{"compound": "hexagonal BO3SbSr3", "space_group": "P63/mmc", "method": "Boltzmann equation in the hybrid HSE06", "relative weight of the Wigner coherence term in κ_lat at 300 K (BTE with the HSE06 hybrid functional) [%]": 5.87, "anisotropy factor κ_lat(max)/κ_lat(min) at T = 300 K from the BTE with the HSE06 hybrid functional": 1.02, "lattice thermal conductivity along the least conductive direction at 300 K (BTE, HSE06) [W/(m K)]": 2.53, "avg. phonon linewidth/frequency (300 K, BTE, HSE06) [%]": 2.52, "orientation-averaged phonon thermal conductivity at 300 K calculated with the HSE06 hybrid functional [W/(m K)]": 2.56}
{"compound": "rhombohedral As4Ga4HgSe", "space_group": "R3m", "method": "Boltzmann equation in the hybrid HSE06", "relative weight of the Wigner coherence term in κ_lat at 300 K (BTE with the HSE06 hybrid functional) [%]": 1.94, "anisotropy factor κ_lat(max)/κ_lat(min) at T = 300 K from the BTE with the HSE06 hybrid functional": 3.23, "lattice thermal conductivity along the least conductive direction at 300 K (BTE, HSE06) [W/(m K)]": 2.31, "avg. phonon linewidth/frequency (300 K, BTE, HSE06) [%]": 1.54, "orientation-averaged phonon thermal conductivity at 300 K calculated with the HSE06 hybrid functional [W/(m K)]": 5.74}
{"compound": "ZnBeSe2", "space_group": "I-42d", "method": "Boltzmann equation in the hybrid HSE06", "relative weight of the Wigner coherence term in κ_lat at 300 K (BTE with the HSE06 hybrid functional) [%]": 0.93, "anisotropy factor κ_lat(max)/κ_lat(min) at T = 300 K from the BTE with the HSE06 hybrid functional": 1.01, "lattice thermal conductivity along the least conductive direction at 300 K (BTE, HSE06) [W/(m K)]": 17.92, "avg. phonon linewidth/frequency (300 K, BTE, HSE06) [%]": 0.53, "orientation-averaged phonon thermal conductivity at 300 K calculated with the HSE06 hybrid functional [W/(m K)]": 18.0}
{"compound": "monoclinic AgPRbS3", "space_group": "C2/m", "method": "Boltzmann equation in the hybrid HSE06", "relative weight of the Wigner coherence term in κ_lat at 300 K (BTE with the HSE06 hybrid functional) [%]": 29.73, "anisotropy factor κ_lat(max)/κ_lat(min) at T = 300 K from the BTE with the HSE06 hybrid functional": 3.56, "lattice thermal conductivity along the least conductive direction at 300 K (BTE, HSE06) [W/(m K)]": 0.22, "avg. phonon linewidth/frequency (300 K, BTE, HSE06) [%]": 7.49, "orientation-averaged phonon thermal conductivity at 300 K calculated with the HSE06 hybrid functional [W/(m K)]": 0.431}
{"compound": "Ba4PdO6", "space_group": "R-3c", "method": "Boltzmann equation in the hybrid HSE06", "relative weight of the Wigner coherence term in κ_lat at 300 K (BTE with the HSE06 hybrid functional) [%]": 12.42, "anisotropy factor κ_lat(max)/κ_lat(min) at T = 300 K from the BTE with the HSE06 hybrid functional": 1.24, "lattice thermal conductivity along the least conductive direction at 300 K (BTE, HSE06) [W/(m K)]": 2.48, "avg. phonon linewidth/frequency (300 K, BTE, HSE06) [%]": 2.41, "orientation-averaged phonon thermal conductivity at 300 K calculated with the HSE06 hybrid functional [W/(m K)]": 2.68}
{"compound": "zinc-blende AlP", "space_group": "F-43m", "method": "Boltzmann equation in the hybrid HSE06", "relative weight of the Wigner coherence term in κ_lat at 300 K (BTE with the HSE06 hybrid functional) [%]": 0.41, "anisotropy factor κ_lat(max)/κ_lat(min) at T = 300 K from the BTE with the HSE06 hybrid functional": 1.00, "lattice thermal conductivity along the least conductive direction at 300 K (BTE, HSE06) [W/(m K)]": 106.06, "avg. phonon linewidth/frequency (300 K, BTE, HSE06) [%]": 0.29, "direction-averaged lattice thermal conductivity κ_lat at 300 K from the HSE06 phonon BTE [W/(m K)]": 106.06, "HSE06 mean lattice thermal conductivity κ_lat at 300 K including boundary scattering in 20 nm grains [W/(m K)]": 14.1, "experimental value": "thermal conductivity 0.9 W/(cm K) (300 K)"}
{"compound": "Cd5Te4S", "space_group": "R3m", "method": "Boltzmann equation in the hybrid HSE06", "relative weight of the Wigner coherence term in κ_lat at 300 K (BTE with the HSE06 hybrid functional) [%]": 2.66, "anisotropy factor κ_lat(max)/κ_lat(min) at T = 300 K from the BTE with the HSE06 hybrid functional": 1.01, "lattice thermal conductivity along the least conductive direction at 300 K (BTE, HSE06) [W/(m K)]": 3.99, "avg. phonon linewidth/frequency (300 K, BTE, HSE06) [%]": 3.34, "orientation-averaged phonon thermal conductivity at 300 K calculated with the HSE06 hybrid functional [W/(m K)]": 4}
{"compound": "orthorhombic C2FY4", "space_group": "Imma", "method": "Boltzmann equation in the hybrid HSE06", "relative weight of the Wigner coherence term in κ_lat at 300 K (BTE with the HSE06 hybrid functional) [%]": 18.67, "avg. phonon linewidth/frequency (300 K, BTE, HSE06) [%]": 7.63}
{"compound": "tetragonal AgCuSnTe4Zn", "space_group": "I-4", "method": "Boltzmann equation in the hybrid HSE06", "relative weight of the Wigner coherence term in κ_lat at 300 K (BTE with the HSE06 hybrid functional) [%]": 2.32, "mode-averaged phonon linewidth normalized by frequency at 300 K with the HSE06 hybrid functional [%]": 2.1}
{"compound": "HfGeO4", "space_group": "I41/a", "method": "Boltzmann equation in the hybrid HSE06", "relative weight of the Wigner coherence term in κ_lat at 300 K (BTE with the HSE06 hybrid functional) [%]": 3.01, "anisotropy factor κ_lat(max)/κ_lat(min) at T = 300 K from the BTE with the HSE06 hybrid functional": 1.43, "lattice thermal conductivity along the least conductive direction at 300 K (BTE, HSE06) [W/(m K)]": 9.59, "avg. phonon linewidth/frequency (300 K, BTE, HSE06) [%]": 1.09, "orientation-averaged phonon thermal conductivity at 300 K calculated with the HSE06 hybrid functional [W/(m K)]": 12.4}
{"compound": "tetragonal Ga2MgN4Si", "space_group": "I-42m", "method": "Boltzmann equation in the hybrid HSE06", "relative weight of the Wigner coherence term in κ_lat at 300 K (BTE with the HSE06 hybrid functional) [%]": 0.17, "anisotropy factor κ_lat(max)/κ_lat(min) at T = 300 K from the BTE with the HSE06 hybrid functional": 1.10, "lowest principal lattice thermal conductivity κ_lat at T = 300 K with the HSE06 hybrid functional [W/(m K)]": 81.98, "avg. phonon linewidth/frequency (300 K, BTE, HSE06) [%]": 0.37, "direction-averaged lattice thermal conductivity κ_lat at 300 K from the HSE06 phonon BTE [W/(m K)]": 87.42}
{"compound": "orthorhombic Cd2N4SiSn", "space_group": "Pmn21", "method": "Boltzmann equation in the hybrid HSE06", "relative weight of the Wigner coherence term in κ_lat at 300 K (BTE with the HSE06 hybrid functional) [%]": 0.51, "anisotropy factor κ_lat(max)/κ_lat(min) at T = 300 K from the BTE with the HSE06 hybrid functional": 1.28, "lowest principal lattice thermal conductivity κ_lat at T = 300 K with the HSE06 hybrid functional [W/(m K)]": 19.5, "avg. phonon linewidth/frequency (300 K, BTE, HSE06) [%]": 0.63, "direction-averaged lattice thermal conductivity κ_lat at 300 K from the HSE06 phonon BTE [W/(m K)]": 22.71}
{"compound": "monoclinic Ba3Fe2Ge4O14", "space_group": "C2", "method": "Boltzmann equation in the hybrid HSE06", "relative weight of the Wigner coherence term in κ_lat at 300 K (BTE with the HSE06 hybrid functional) [%]": 22.38, "avg. phonon linewidth/frequency (300 K, BTE, HSE06) [%]": 2.78}
{"compound": "tetragonal Ba2HfO6Ti", "space_group": "P4mm", "method": "Boltzmann equation in the hybrid HSE06", "relative weight of the Wigner coherence term in κ_lat at 300 K (BTE with the HSE06 hybrid functional) [%]": 5.72, "anisotropy factor κ_lat(max)/κ_lat(min) at T = 300 K from the BTE with the HSE06 hybrid functional": 1.05, "lattice thermal conductivity along the least conductive direction at 300 K (BTE, HSE06) [W/(m K)]": 6.01, "mode-averaged phonon linewidth normalized by frequency at 300 K with the HSE06 hybrid functional [%]": 2.0, "orientation-averaged phonon thermal conductivity at 300 K calculated with the HSE06 hybrid functional [W/(m K)]": 6.21}
{"compound": "tetragonal LiAlSe2 (lithium aluminum selenide)", "space_group": "I-42d", "method": "Boltzmann equation in the hybrid HSE06", "relative weight of the Wigner coherence term in κ_lat at 300 K (BTE with the HSE06 hybrid functional) [%]": 1.00, "anisotropy factor κ_lat(max)/κ_lat(min) at T = 300 K from the BTE with the HSE06 hybrid functional": 1.32, "lowest principal lattice thermal conductivity κ_lat at T = 300 K with the HSE06 hybrid functional [W/(m K)]": 10.97, "avg. phonon linewidth/frequency (300 K, BTE, HSE06) [%]": 1.20, "direction-averaged lattice thermal conductivity κ_lat at 300 K from the HSE06 phonon BTE [W/(m K)]": 12.14}
{"compound": "orthorhombic O5Y2Zr", "space_group": "Pnma", "method": "Boltzmann equation in the hybrid HSE06", "relative weight of the Wigner coherence term in κ_lat at 300 K (BTE with the HSE06 hybrid functional) [%]": 10.77, "anisotropy factor κ_lat(max)/κ_lat(min) at T = 300 K from the BTE with the HSE06 hybrid functional": 1.34, "lattice thermal conductivity along the least conductive direction at 300 K (BTE, HSE06) [W/(m K)]": 5.46, "mode-averaged phonon linewidth normalized by frequency at 300 K with the HSE06 hybrid functional [%]": 2.0, "direction-averaged lattice thermal conductivity κ_lat at 300 K from the HSE06 phonon BTE [W/(m K)]": 6.35}
{"compound": "CdS", "space_group": "P63mc", "method": "Boltzmann equation in the hybrid HSE06", "relative weight of the Wigner coherence term in κ_lat at 300 K (BTE with the HSE06 hybrid functional) [%]": 2.96, "anisotropy factor κ_lat(max)/κ_lat(min) at T = 300 K from the BTE with the HSE06 hybrid functional": 1.17, "lowest principal lattice thermal conductivity κ_lat at T = 300 K with the HSE06 hybrid functional [W/(m K)]": 11.2, "avg. phonon linewidth/frequency (300 K, BTE, HSE06) [%]": 0.68, "direction-averaged lattice thermal conductivity κ_lat at 300 K from the HSE06 phonon BTE [W/(m K)]": 12.50, "experimental value": "CdS (phase not stated): thermal conductivity 0.16 W/(cm K) (300 K, lattice part)"}
{"compound": "tetragonal BeO2Zn", "space_group": "I-42d", "method": "Boltzmann equation in the hybrid HSE06", "relative weight of the Wigner coherence term in κ_lat at 300 K (BTE with the HSE06 hybrid functional) [%]": 1.00, "anisotropy factor κ_lat(max)/κ_lat(min) at T = 300 K from the BTE with the HSE06 hybrid functional": 1.16, "lowest principal lattice thermal conductivity κ_lat at T = 300 K with the HSE06 hybrid functional [W/(m K)]": 23.8, "avg. phonon linewidth/frequency (300 K, BTE, HSE06) [%]": 0.90, "direction-averaged lattice thermal conductivity κ_lat at 300 K from the HSE06 phonon BTE [W/(m K)]": 26.32}
{"compound": "tetragonal AgInS4Zn2", "space_group": "I-42m", "method": "Boltzmann equation in the hybrid HSE06", "relative weight of the Wigner coherence term in κ_lat at 300 K (BTE with the HSE06 hybrid functional) [%]": 1.94, "anisotropy factor κ_lat(max)/κ_lat(min) at T = 300 K from the BTE with the HSE06 hybrid functional": 1.05, "lattice thermal conductivity along the least conductive direction at 300 K (BTE, HSE06) [W/(m K)]": 4.79, "avg. phonon linewidth/frequency (300 K, BTE, HSE06) [%]": 1.45, "direction-averaged lattice thermal conductivity κ_lat at 300 K from the HSE06 phonon BTE [W/(m K)]": 4.95, "HSE06 mean lattice thermal conductivity κ_lat at 300 K including boundary scattering in 20 nm grains [W/(m K)]": 1.43}
{"compound": "tetragonal AsNbO5", "space_group": "P4/n", "method": "Boltzmann equation in the hybrid HSE06", "relative weight of the Wigner coherence term in κ_lat at 300 K (BTE with the HSE06 hybrid functional) [%]": 3.66, "anisotropy factor κ_lat(max)/κ_lat(min) at T = 300 K from the BTE with the HSE06 hybrid functional": 2.20, "lowest principal lattice thermal conductivity κ_lat at T = 300 K with the HSE06 hybrid functional [W/(m K)]": 4.45, "avg. phonon linewidth/frequency (300 K, BTE, HSE06) [%]": 1.51, "direction-averaged lattice thermal conductivity κ_lat at 300 K from the HSE06 phonon BTE [W/(m K)]": 8.02}
{"compound": "ZnIn2SnO6", "space_group": "R3", "method": "Boltzmann equation in the hybrid HSE06", "relative weight of the Wigner coherence term in κ_lat at 300 K (BTE with the HSE06 hybrid functional) [%]": 5.20, "anisotropy factor κ_lat(max)/κ_lat(min) at T = 300 K from the BTE with the HSE06 hybrid functional": 1.09, "lattice thermal conductivity along the least conductive direction at 300 K (BTE, HSE06) [W/(m K)]": 5.88, "avg. phonon linewidth/frequency (300 K, BTE, HSE06) [%]": 2.22, "orientation-averaged phonon thermal conductivity at 300 K calculated with the HSE06 hybrid functional [W/(m K)]": 6.24}
{"compound": "orthorhombic SrB4O7 (strontium tetraborate)", "space_group": "Pmn21", "method": "Boltzmann equation in the hybrid HSE06", "relative weight of the Wigner coherence term in κ_lat at 300 K (BTE with the HSE06 hybrid functional) [%]": 3.38, "avg. phonon linewidth/frequency (300 K, BTE, HSE06) [%]": 0.81, "direction-averaged lattice thermal conductivity κ_lat at 300 K from the HSE06 phonon BTE [W/(m K)]": 12.82, "HSE06 mean lattice thermal conductivity κ_lat at 300 K including boundary scattering in 20 nm grains [W/(m K)]": 5.27}
{"compound": "orthorhombic N8Si6Sr", "space_group": "Imm2", "method": "Boltzmann equation in the hybrid HSE06", "relative weight of the Wigner coherence term in κ_lat at 300 K (BTE with the HSE06 hybrid functional) [%]": 2.83, "avg. phonon linewidth/frequency (300 K, BTE, HSE06) [%]": 0.99}
{"compound": "Bi2NiO6", "space_group": "P42/mnm", "method": "Boltzmann equation in the hybrid HSE06", "relative weight of the Wigner coherence term in κ_lat at 300 K (BTE with the HSE06 hybrid functional) [%]": 2.32, "avg. phonon linewidth/frequency (300 K, BTE, HSE06) [%]": 1.24}
{"compound": "rhombohedral Ca4HgSe5", "space_group": "R3m", "method": "Boltzmann equation in the hybrid HSE06", "relative weight of the Wigner coherence term in κ_lat at 300 K (BTE with the HSE06 hybrid functional) [%]": 10.20, "anisotropy factor κ_lat(max)/κ_lat(min) at T = 300 K from the BTE with the HSE06 hybrid functional": 3.05, "lattice thermal conductivity along the least conductive direction at 300 K (BTE, HSE06) [W/(m K)]": 0.59, "avg. phonon linewidth/frequency (300 K, BTE, HSE06) [%]": 7.28, "direction-averaged lattice thermal conductivity κ_lat at 300 K from the HSE06 phonon BTE [W/(m K)]": 1.39, "HSE06 mean lattice thermal conductivity κ_lat at 300 K including boundary scattering in 20 nm grains [W/(m K)]": 0.966}
{"compound": "TaV2O6", "space_group": "P1", "method": "Boltzmann equation in the hybrid HSE06", "relative weight of the Wigner coherence term in κ_lat at 300 K (BTE with the HSE06 hybrid functional) [%]": 2.74, "avg. phonon linewidth/frequency (300 K, BTE, HSE06) [%]": 1.56}
{"compound": "LaAgO2", "space_group": "R-3m", "method": "Boltzmann equation in the hybrid HSE06", "relative weight of the Wigner coherence term in κ_lat at 300 K (BTE with the HSE06 hybrid functional) [%]": 0.81, "anisotropy factor κ_lat(max)/κ_lat(min) at T = 300 K from the BTE with the HSE06 hybrid functional": 1.65, "lattice thermal conductivity along the least conductive direction at 300 K (BTE, HSE06) [W/(m K)]": 11.25, "mode-averaged phonon linewidth normalized by frequency at 300 K with the HSE06 hybrid functional [%]": 2.3, "orientation-averaged phonon thermal conductivity at 300 K calculated with the HSE06 hybrid functional [W/(m K)]": 13.69}
{"compound": "rhombohedral GaPSZn", "space_group": "R3m", "method": "Boltzmann equation in the hybrid HSE06", "relative weight of the Wigner coherence term in κ_lat at 300 K (BTE with the HSE06 hybrid functional) [%]": 0.00, "anisotropy factor κ_lat(max)/κ_lat(min) at T = 300 K from the BTE with the HSE06 hybrid functional": 1.10, "lattice thermal conductivity along the least conductive direction at 300 K (BTE, HSE06) [W/(m K)]": 30.46, "avg. phonon linewidth/frequency (300 K, BTE, HSE06) [%]": 1.20, "direction-averaged lattice thermal conductivity κ_lat at 300 K from the HSE06 phonon BTE [W/(m K)]": 31.49, "HSE06 mean lattice thermal conductivity κ_lat at 300 K including boundary scattering in 20 nm grains [W/(m K)]": 4.4}
{"compound": "Rb4ZrTe4", "space_group": "P42/nmc", "method": "Boltzmann equation in the hybrid HSE06", "relative weight of the Wigner coherence term in κ_lat at 300 K (BTE with the HSE06 hybrid functional) [%]": 29.53, "anisotropy factor κ_lat(max)/κ_lat(min) at T = 300 K from the BTE with the HSE06 hybrid functional": 1.18, "lattice thermal conductivity along the least conductive direction at 300 K (BTE, HSE06) [W/(m K)]": 0.30, "avg. phonon linewidth/frequency (300 K, BTE, HSE06) [%]": 6.57, "orientation-averaged phonon thermal conductivity at 300 K calculated with the HSE06 hybrid functional [W/(m K)]": 0.335}
{"compound": "tetragonal F6Mg2V", "space_group": "P42/mnm", "method": "Boltzmann equation in the hybrid HSE06", "relative weight of the Wigner coherence term in κ_lat at 300 K (BTE with the HSE06 hybrid functional) [%]": 5.02, "avg. phonon linewidth/frequency (300 K, BTE, HSE06) [%]": 1.29}
{"compound": "monoclinic LuMoO4", "space_group": "C2/c", "method": "Boltzmann equation in the hybrid HSE06", "relative weight of the Wigner coherence term in κ_lat at 300 K (BTE with the HSE06 hybrid functional) [%]": 6.42, "avg. phonon linewidth/frequency (300 K, BTE, HSE06) [%]": 2.19}
{"compound": "orthorhombic Hf2MgO5", "space_group": "Cmcm", "method": "Boltzmann equation in the hybrid HSE06", "relative weight of the Wigner coherence term in κ_lat at 300 K (BTE with the HSE06 hybrid functional) [%]": 3.45, "anisotropy factor κ_lat(max)/κ_lat(min) at T = 300 K from the BTE with the HSE06 hybrid functional": 1.38, "lattice thermal conductivity along the least conductive direction at 300 K (BTE, HSE06) [W/(m K)]": 8.86, "mode-averaged phonon linewidth normalized by frequency at 300 K with the HSE06 hybrid functional [%]": 2.5, "orientation-averaged phonon thermal conductivity at 300 K calculated with the HSE06 hybrid functional [W/(m K)]": 10.8}